First-principles data

- MoS4Se4W3 (space group P-6m2): r²SCAN+rVV10 mean electron mass 0.44 electron masses
- magnesium gallium tin oxide (MgGa2SnO6) (space group R3): r²SCAN mean electron mass 0.28 electron masses
- C16H12B2Mn2O6 (space group P21/c): r²SCAN+rVV10 mean electron mass 14.00 electron masses
- francium technetium chloride (Fr2TcCl6) (space group Fm-3m): r²SCAN+rVV10 mean electron mass 4.60 electron masses
- rubidium vanadium chloride (Rb2V3Cl8) (space group C2/m): r²SCAN+U+rVV10 mean electron mass 4.30 electron masses
- C14H14CuN2O6 (space group P-1): r²SCAN+rVV10 mean electron mass 14.00 electron masses
- K2Be(SeO4)2·2H2O (space group P21/c): r²SCAN mean electron mass 0.70 electron masses
- AgPtSbS3 (space group P212121): r²SCAN mean electron mass 0.96 electron masses
- O6SbYZr (space group P-31c): r²SCAN mean electron mass 1.10 electron masses
- cesium vanadium arsenide (Cs2VAs2) (space group Ibam): r²SCAN+rVV10 mean electron mass 0.21 electron masses
- BaY3F11 (space group Pmma): r²SCAN mean electron mass 0.69 electron masses
- rubidium molybdenum oxide (Rb2Mo2O7) (space group Ama2): r²SCAN mean electron mass 22.00 electron masses
- manganese sulfide (MnS2) (space group Pmn21): r²SCAN+rVV10 mean electron mass 1.30 electron masses
- KLiPuO3 (space group P21/m): r²SCAN mean electron mass 14.00 electron masses
- C2H8N10O4 (space group P21/c): r²SCAN+rVV10 mean electron mass 11.00 electron masses
- barium silver manganese bromide (BaAg2MnBr8) (space group P-1): r²SCAN+U+rVV10 mean electron mass 1.90 electron masses
- titanium vanadium oxide (Ti2VO6) (space group P42/mnm): r²SCAN+U mean electron mass 4.40 electron masses
- Br2PuRbTe (space group Cmcm): r²SCAN+rVV10 mean electron mass 1.40 electron masses
- K3SiSe3 (space group C2/m): r²SCAN+rVV10 mean electron mass 0.60 electron masses
- Ag2ZnF8 (space group P4/mcc): r²SCAN mean electron mass 2.00 electron masses
- Ba2Li2O6Te (space group R-3m): r²SCAN mean electron mass 0.52 electron masses
- strontium calcium aluminum phosphide (Sr2CaAl2P4) (space group C2/m): r²SCAN mean electron mass 0.33 electron masses
- C16H12ClFO2S (space group P-1): r²SCAN+rVV10 mean electron mass 8.60 electron masses
- Br2Cl4K2Pu (space group C2/m): r²SCAN+rVV10 mean electron mass 26.00 electron masses
- lutetium cobalt oxide (LuCoO2) (space group R-3m): r²SCAN+U mean electron mass 0.59 electron masses
- CrHoO6Te (space group P-31c): r²SCAN+U mean electron mass 0.90 electron masses
- Ca3INa3O8 (space group R-3m): r²SCAN mean electron mass 0.56 electron masses
- Cu2EuNbO8Sr2 (space group I4/mcm): r²SCAN mean electron mass 24.00 electron masses
- Fe3(PO4)2·4H2O (space group P21/c): r²SCAN+U mean electron mass 29.00 electron masses
- potassium thallium chloride (K5TlCl6) (space group C2/m): r²SCAN+rVV10 mean electron mass 1.00 electron masses
- As2HfO8Sr (space group C2/m): r²SCAN mean electron mass 0.90 electron masses
- rubidium molybdenum oxide (Rb2Mo3O10) (space group C2/c): r²SCAN mean electron mass 11.00 electron masses